Calculated properties

crystal; space group; functional; remark; net spin moment [μB per atom]
Sc₂₃MoSe₂₄S₂₄; P1, #1; HSEsol; the magnetic order is undecided; 0.04